* InGeTaO6 (P-31c): DFT (r2SCAN) shear modulus 85.4 GPa, Young modulus 222 GPa, Poisson's coefficient ν 0.30, ρ 7.55 g/cc, incompressibility K 180 GPa, elastic anisotropy (universal index) 0.23
* Hf2SnC (R3m): DFT (r2SCAN) optical dielectric constant (real part, 633 nm) 4.2, imaginary part of the dielectric function at 633 nm 16
* La2MgIrO6 (P21/c): DFT (r2SCAN) n(O 2p) per atom summed over filled states 4.9, occupied O 2p band center relative to the valence band maximum -3.85 eV
* IrCu3Zn4 (Pmma): DFT (r2SCAN) spectral extent of optical hyperbolicity 0.00 eV, average imaginary part of the interband relative permittivity (800–2500 nm) 43